Simulation summary

| formula | symmetry | case | method | result |
|---|---|---|---|---|
| HfZrO4 | P21 | substitutional titanium on the hafnium site, alloy with ordered site occupancies | r2SCAN | titanium Bader net charge at a total defect charge of +2 2.34 e; titanium Bader net charge at a total defect charge of 0 2.36 e; titanium Bader net charge at a total defect charge of -1 2.06 e; titanium Bader net charge at a total defect charge of -2 1.74 e |
| CdTe | F-43m | in shear on (111) along [11-2], other stresses relaxed | RPBE | true shear stress at a shear strain of 42% 2.07 GPa; true shear stress at a shear strain of 45.5% 2.15 GPa; true shear stress at a shear strain of 49% 2.23 GPa; true shear stress at a shear strain of 52.5% 2.31 GPa; true shear stress at a shear strain of 56% 2.33 GPa; true shear stress at a shear strain of 57.8% 2.31 GPa |